According to r2SCAN meta-GGA, body-centred cubic tungsten (100) substrate with a thin melt-quenched SiOCH coating (layer with 53 atoms nm⁻², mean of 2 structures, cell cross-section 161 Å²) (remark: a learned potential made the layer; the bare face reconstructs in this cell) has a mean W–C bond distance across the interface between added atoms and substrate of 2.25 Å, a mean W–H bond distance across the interface between added atoms and substrate of 1.90 Å, a mean W–O bond distance across the interface between added atoms and substrate of 2.08 Å and a mean W–Si bond distance across the interface between added atoms and substrate of 2.71 Å.